| Compound | Space group | Theory | Rigidity modulus [GPa] | Elastic modulus (E) [GPa] | Poisson's ratio σ | ρ_calc [g/cc] | Bulk modulus [GPa] | Universal elastic anisotropy (AU) |
|---|---|---|---|---|---|---|---|---|
| BaMn(SO4)2 | R-3 | r2SCAN+U | 31.8 | 80.5 | 0.27 | 4.05 | 56.1 | 0.94 |